tetragonal La2Ir4SnGe3 [P-4m2, tetragonal] by r²SCAN -> average interband contribution to Im(ε) in the 800–2500 nm range 31
tetragonal Ca2RhN2 [I4/mmm, tetragonal] by r²SCAN -> volume 15.8 Å3/atom